Simulation summary

K2(PF6)F2 (space group C2/m); r2SCAN shifted to the HSE06 gap; direct absorption edge (α = 1 μm⁻¹) 4.63 eV; theoretical offset of the absorption onset above the band gap 0.27 eV; direct absorption edge (α = 10 μm⁻¹) 5.35 eV; direct absorption coefficient at 589 nm 0.00 per μm; η_max of an ideal 0.5 μm thick solar cell (direct transitions only) 0.0 %